Simulation summary

* HCOOH(ads) → COOH(ads) + H(ads) on Ir(211) at a CH2CHCH2 precoverage of 1.8 nm⁻², 1.09 nm² cell: rev-vdW-DF2 (remark: not checked against measurements) reaction energy with each species adsorbed separately -0.92 eV
* wurtzite Ga0.67Sc0.33N(0001) capacitor with B-terminated ZrB2(0001) electrodes under short-circuit boundary conditions, 8 cation planes thick, ordered alloy with zigzag chains of the rarer cation, AlB2-type ZrB2 strained to fit the film, abrupt single-domain model: r2SCAN+rVV10 (remark: the same calculation in HSE06 missed its lab check) E_C − E_F at the interface that the polarisation points away from 1.27 eV, n-type Schottky barrier with polarisation pointing towards the interface 2.27 eV, hole barrier height for polarization directed away from the interface 2.22 eV, E_F − E_V at the interface that the polarisation points towards 1.23 eV
* monoclinic hafnium oxide (P21/c), O self-interstitial neighboring Ti replacing Hf (O_i–Ti_Hf), charge -1, spin 1/2, about C1 symmetry, nucleus: Hf with 8 O at 2.06 to 2.31 Å, 2.18 Å from the atom with the most spin: PBEsol on HSE06 geometries (remark: this charge is never the stable one; the isotropic part lacks core polarization) Hf-177 isotropic HFCC -15.9 MHz, ¹⁷⁷Hf anisotropic hyperfine parameter b (A∥ = a + 2b) -0.53 MHz
* reaction Al(dmap)(CH3)* → Al(dmap)* + CH3* on Al/Ni-terminated NiAl(110) precovered with 3.2 Al(CH3) per nm², 0.94 nm² cell, dmap: 1-dimethylamino-2-propoxide: rev-vdW-DF2 breaking Al-C bond distance at the TS 2.79 Å, magnitude of the imaginary frequency at the transition state in the rigid-slab approximation 61 cm^-1, net charge on the adsorbate at the saddle point (Bader partitioning) 0.09 e, E_ZPE(TS) − E_ZPE(IS) -0.04 eV
* surface step Si3H8(ads) → SiH3SiH2(ads) + SiH3(ads) on Ni/Si-terminated NiSi(111) with a preadsorbed CH2CHCH2 coverage of 1.7 nm⁻², 1.16 nm² cell: RPBE//rev-vdW-DF2 (remark: getting through the layer probably has a higher barrier; the saddle is mainly another motion than the bond's breaking; the reactant is unbound in this method, so this means little) transition-state energy relative to the adsorbed reactant 0.71 eV
* amorphous InGaZnO4 with 6.9 OH per nm², Ga atom (in C2H7GaNO; bonded to O and N, and to 2 O of the surface) of the adsorbed product of the step O-Ga(NMe2)2* + H2O → O-Ga(NMe2)(OH)* + HNMe2 (earlier: Ga(NMe2)3 monomer binds at O-H and loses NMe2 as HNMe2), coverage 0.86 per nm²: r2SCAN ΔSCF on r2SCAN+rVV10 geometries (remark: its lab check passed, but had no case like this; one small patch, and a learned potential made the glass; the surface is metastable, as it has a lower form; its calibration, in a metal, may not carry over; the product may have lower forms) binding energy E_b of the gallium 2p3/2 level with respect to the vacuum level of the surface without adsorbates (calibrated to one measured line) 1122.42 eV
* HfZrO4 (Pc), La on Hf's site next to Si on Hf's site, polar orthorhombic phase, Hf and Zr in alternate (001) planes, charge 0, spin 1/2, about C1 symmetry, nucleus: Hf with 7 O at 2.07 to 2.20 Å, 2.14 Å from the atom with the most spin: DFT-HSE06 (remark: a lower, rearranged state exists; the isotropic part lacks core polarization) Hf-177 isotropic HFCC -14.2 MHz, ¹⁷⁷Hf anisotropic hyperfine parameter b (A∥ = a + 2b) -0.52 MHz
* zinc sulfide (ZnS) (F-43m), substitutional Cu on the Zn site at the S-core 30° Shockley partial, Burgers vector 1/6⟨112⟩, line along ⟨110⟩, glide plane (111), core structure: glide set, unreconstructed, one defect per 15.2 Å of line: DFT-r2SCAN (remark: this method missed its lab check in Si; includes the potential of a charged line, which depends on the cell) defect–dislocation binding energy at E_F = E_V + 0.99 eV, positive for attraction 0.23 eV, defect–dislocation binding energy at E_F = E_V + 2.47 eV, positive for attraction -0.30 eV
* niobium disilicide (NbSi2) (P6222), free-standing (0001) slab, 1.32 nm thick,, 6 atomic layers, 300 K, current along [10-10]: DFT-r2SCAN (remark: not checked against measurements) Sharvin conductance per width G_Sh/W at a Fermi-level offset of -0.2 eV 8.01 G₀/nm, Sharvin conductance per width G_Sh/W at a Fermi-level offset of -0.1 eV 8.47 G₀/nm, Sharvin conductance per width G_Sh/W at a Fermi-level offset of +0.1 eV 7.25 G₀/nm, Sharvin conductance per width G_Sh/W at a Fermi-level offset of +0.2 eV 7.27 G₀/nm
* (101)-oriented alpha-cristobalite SiO2 with a silanol number of 4.9 OH/nm2 (all single silanols), reaction OH* + phenol → OPh* + H2O (surface group's replacement), 1.63 nm² cell: transition-state theory on RPBE//r2SCAN+rVV10 (remark: not checked against measurements) log10(r/s⁻¹) per free site from the gas at 1 Torr and 100 °C -22.2, log10(r/s⁻¹) per free site from the gas at 1 Torr and 200 °C -17.5, log10(r/s⁻¹) per free site from the gas at 1 Torr and 300 °C -14.4, log10(r/s⁻¹) per free site from the gas at 1 Torr and 400 °C -12.3, common logarithm of the rate coefficient in s⁻¹ for reaction from the adsorbed state at T = 100 °C -11.9, common logarithm of the rate coefficient in s⁻¹ for reaction from the adsorbed state at T = 200 °C -6.8
* gaseous Ru(CO)(PMe3), name: carbonyl(trimethylphosphine)ruthenium: G0W0@ωB97X-D3(BJ)//ωB97X-D3(BJ) (remark: not checked against measurements; a ground state's spin is unsure) E_B of occupied level 13 (numbered from the HOMO, degenerate levels grouped) 15.1 eV, E_B of occupied level 14 (numbered from the HOMO, degenerate levels grouped) 15.4 eV, E_B of occupied level 15 (numbered from the HOMO, degenerate levels grouped) 17.1 eV, E_B of occupied level 16 (numbered from the HOMO, degenerate levels grouped) 18.0 eV, E_B of occupied level 17 (numbered from the HOMO, degenerate levels grouped) 22.5 eV, E_B of occupied level 18 (numbered from the HOMO, degenerate levels grouped) 24.4 eV
* amorphous In-Ga-Zn oxide (In:Ga:Zn = 2:1:2), In atom (with a share of the trapped electrons; neighbours O at 2.22, 2.26, 2.32 and 2.35 Å; nearest metal Zn at 2.97 Å; 1.72 Å from the defect) at an O vacancy (charge 0; the missing O was bonded to 3 In and 1 Zn; nearest metals In at 1.7 Å, Zn at 1.8 Å, In at 2.1 Å, In at 2.6 Å and Zn at 3.5 Å): DFT-r2SCAN (remark: not checked against measurements; a learned potential made the glass; with the core hole its sign may differ) initial-state In 1s core-level binding energy shift relative to the In average in the defect-free film 0.59 eV, initial-state contribution to the In 1s binding energy shift, referenced to the same atom with no defect present 0.36 eV
* wurtzite gallium nitride (P63mc), Mg replacing Ga neighboring Fe replacing Ga (Mg_Ga–Fe_Ga), charge -1, spin 5/2, about Cs symmetry, nucleus: Fe with 4 N at 1.92 to 1.98 Å, part of the defect and with the most spin: DFT-HSE06 atomic spin population (Voronoi partitioning) 4.120 electrons, net s-electron spin within the atom's projector augmented-wave sphere 0.017 electrons, N_p↑ − N_p↓ in the atom's PAW sphere 0.090 electrons, integrated d spin density inside the atomic PAW sphere 3.922 electrons
* hydroxyl-terminated α-Al2O3(0001) (15.3 μ-OH/nm²), band of the bend of OH bonded to Hf (one mode per cell) at the reacting site after the step O-H* + O-Hf(OH)3* → (O)2Hf(OH)2* + H2O (earlier: HfCl4 binds at O-H and loses Cl as HCl, then H2O replaces the grafted group's Cl with OH, releasing HCl (three times)), 1.4 nm² cell: DFT-PBEsol (remark: such values missed their lab check in r2SCAN+rVV10; the product may have lower forms) harmonic frequency ω 429 cm^-1
* cation-deficient wurtzite Zn0.67Mg0.33O with 6.25% of cation sites vacant to compensate Sc on 12.5% of cation sites, stress-free, one quasi-random Zn23Mg16Sc6O48 cell: DFT-r2SCAN (remark: not checked against measurements) v_L along c at constant D 5.80 km s⁻¹
* ZB gallium arsenide, H interstitial neighboring an As antisite on the Ga site (H_i–As_Ga), charge -1, C3v symmetry, local vibrational mode: the 2nd highest of 2, a bend or wag of H across its bond to As, 2-fold degenerate: DFT-r2SCAN harmonic frequency ω 786 cm^-1, harmonic wavenumber for a supercell of 64 lattice sites with single-k-point sampling 756 cm^-1, harmonic frequency with the defect's H replaced by D 559 cm^-1
* CoCp2 adsorbed on fluorinated anatase TiO2(101), with 5.2 terminal F and 5.2 bridging F per nm², coverage 0.86 per nm², intact: r2SCAN+rVV10 (remark: a self-trapped state could be lower; the gap nearly closes, so it's sensitive to the cell and method) net Bader charge of the adsorbate 0.98 e, adsorption-induced change in vacuum level, ΔE_vac -3.50 eV, modulus of the adsorbate's Hirshfeld-projected spin magnetic moment 0.00 μB
* TiN(100) surface without adsorbates, reaction TaCl5 → TaCl4* + Cl* (dissociative adsorption), 1.16 nm² cell: transition-state theory on rev-vdW-DF2//r2SCAN+rVV10 (remark: r2SCAN+rVV10 missed its lab check on barriers) log10 of the rate coefficient in s⁻¹ for crossing the barrier out of the adsorbed state at 100 °C -1.2, log10 of the rate coefficient in s⁻¹ for crossing the barrier out of the adsorbed state at 200 °C 1.8, log10 of the rate coefficient in s⁻¹ for crossing the barrier out of the adsorbed state at 300 °C 3.7, log10 of the rate coefficient in s⁻¹ for crossing the barrier out of the adsorbed state at 400 °C 5.0
* m-zirconia, Cl replacing O neighboring Al replacing Zr (Cl_O–Al_Zr), in its lowest form at each charge: DD-r2SCAN (remark: not checked against measurements) relaxation volume ΔV_rel of the 0 charge state 5.6 Å³, slope of the defect formation energy versus biaxial strain in the (001) plane (tensile positive) for charge state 0 40 meV/%, formation energy change per unit tensile strain under [100] uniaxial stress, defect charge 0 -26 meV/%
* bare Mo(110), C atom (bonded to 3 H and C; one of 4 alike) of intact adsorbed Zr(NEtMe)4, coverage 0.65 per nm²: r2SCAN ΔSCF on r2SCAN+rVV10 geometries (remark: its lab check passed, but had no case like this; a charge-transfer final state, so the main line may lie higher) C 1s core-level binding energy relative to E_F (calibrated against one experimental peak) 285.44 eV
* CdTe (space group F-43m) doped with 4.5×10²⁰ cm⁻³ N occupying 3.12% of the Te sublattice, periodic array of neutral dopants, at the undoped r2SCAN+rVV10 lattice, no spin-orbit coupling: DFT-r2SCAN (remark: the same calculation in HSE06 missed its lab check) computed band-gap change ΔE_g for jellium hole doping of the pure host to the same carrier concentration 0.014 eV, shift of the absorption edge to higher energy in the dopant-free host with the same number of holes in jellium 0.261 eV, hole optical effective mass (undoped host, same hole concentration, jellium background) 0.617 m₀, unscreened plasma energy of the undoped host at the same hole concentration with a jellium background 1.00 eV
* bare β-Si3N4(0001), O atom (in C4H10AlO; bonded to C and Al, and to Si of the surface) of the adsorbed product of the step AlMe2(OiPr) → AlMe(OiPr)* + Me*, coverage 0.67 per nm²: r2SCAN+rVV10 (remark: the surface is metastable, as it has a lower form; the product may have lower forms) O-C bond distance 1.49 Å, O-Al bond distance 1.91 Å, O–Si bond length to the surface 1.70 Å, perpendicular height above the outermost heavy atom of the adsorbate-free substrate 1.1 Å
* free-standing (001) slab of polar orthorhombic (Pca21) Hf0.5Zr0.5O2 with 6 cation layers, polar axis c, Hf and Zr in alternate planes, 1×2 cell, with 2 × (OH⁻ added on the positive face and H⁺ added on the negative face), doped with 1 Y for Hf and 1 interstitial H per 53 Å² cell, dopants in the outermost cation layer at the polarization's negative face: r2SCAN+rVV10 (remark: not checked against measurements; sensitive to the arrangement of H) dopant-induced shift in the vacuum-level step ΔE_vac (P+ surface minus P− surface) 0.24 eV
* the reaction RuH(PF3)4* → RuH(PF3)3* + PF3* on Al/Ru-terminated RuAl(110): rev-vdW-DF2 (remark: this method puts whole depositions too far uphill) reaction energy with each species adsorbed separately -0.99 eV